{"compound": "monoclinic ordered Ga₀.₂₅Al₀.₇₅N", "space_group": "Pm, no. 6", "method": "DFT (r2SCAN)", "remark": "signs depend on the cell's orientation", "electronic contribution to the Pockels coefficient r11 [pm/V]": 0.31, "electronic contribution to the Pockels coefficient r31 [pm/V]": 0.10, "electronic contribution to the Pockels coefficient r21 [pm/V]": 0.08, "electronic contribution to the Pockels coefficient r62 [pm/V]": 0.08}